Calculated properties

We ran SG4 on a neutral Sr_{i} center in SrPtAl2Si [No. 107] (25 atoms/cell) and found that its DOS within ~0.4 eV of EF is 0.338 states/eV per atom. We ran r2SCAN on a Mg_{V} center in L10 VIr (1 out of 16) and found that its DOS within ~0.4 eV of EF is 0.994 states/eV per atom. We ran LDA on USbBi [P4/nmm] and found that its DOS within ~0.4 eV of EF is 2.282 states/eV per atom and its maximum atom-resolved spin moment is 1.866 Bohr magnetons. When Zr substituting for Hf in Sc3HfPd4 [R-3m] (1 in 4) is calculated with rev-vdW-DF2, the DOS within ~0.4 eV of EF is 0.801 states/eV per atom. We ran vdW-DF2 on W6P5N [No. 189] and found that its DOS within ~0.4 eV of EF is 0.459 states/eV per atom. When Ru2RhCoAl4 [No. 160] is calculated with PBEsol, the DOS within ~0.4 eV of EF is 0.576 states/eV per atom. We ran PBEsol on Au substituting for Mg in MgLa4Cu [P4/mmm] (11.1% Au) and found that its DOS within ~0.4 eV of EF is 1.116 states/eV per atom. We ran HSE06 on IrPt11Ag4 [No. 40] (pair in the far arrangement) and found that its DOS within ~0.4 eV of EF is 0.589 states/eV per atom. We ran PBEsol on a neutral V_{Au} center in A15 Zr3Au [No. 223] (32 atoms/cell) and found that its DOS within ~0.4 eV of EF is 1.085 states/eV per atom. When a Pt_{Pd} center in Y3PdAg2 [No. 123] (1 out of 4) is calculated with r2SCAN, the DOS within ~0.4 eV of EF is 0.684 states/eV per atom. We ran r2SCAN on Co15ReFe16 [Fm-3m] and found that its DOS within ~0.4 eV of EF is 0.475 states/eV per atom, its spin polarization ratio near the Fermi energy is -37.54 % and its maximum atom-resolved spin moment is 3.120 Bohr magnetons. When a neutral Ge vacancy (site 3 of 3) in Ge5Se6 [C2/m] (33-atom cell) is calculated with r2SCAN, the DOS within ~0.4 eV of EF is 0.409 states/eV per atom.